According to LDA, orthorhombic Cs2HfI3Cl3 (Fmm2, No. 42) has a hole mass (harmonic mean over directions) of 0.766 m_e. According to r²SCAN, Ni2MoS2Se4 (P3m1) has a density of states within about 0.2 eV of the Fermi level of 0.440 states/eV per atom. At the HISS level, orthorhombic Ta2Ni3PdAu2 (I212121, No. 24) shows a calculated band gap of 0.00 eV. According to PBEsol, monoclinic ScCoTiSi2 (C2/m, No. 12) has a volume of 14.5 Å³ per atom. According to LAK, orthorhombic AuBiOS (Cmme, No. 67) (remark: doubtful: it includes the strain energy of another functional's geometry) has a formation energy of -0.73 eV per atom. According to r2SCAN+rVV10, trigonal W2Ti2S3Te5 (P3m1, No. 156) has a density of 7.098 g/cm³, a mean distance to the nearest neighbour of 2.591 Å, a lattice constant a of 3.466 Å, a lattice constant c of 26.93 Å and a mean distance from the W site to its 6 nearest neighbours of 2.593 Å. According to HSE06, trigonal Ta2CrGe3C6 (P3m1, No. 156) has a calculated band gap of 0.00 eV. At the HSE06 level, triclinic Cu2B2SSe3 (P1, No. 1) (C2 configuration, 50% heteroatomic pairs) shows a calculated band gap of 2.39 eV.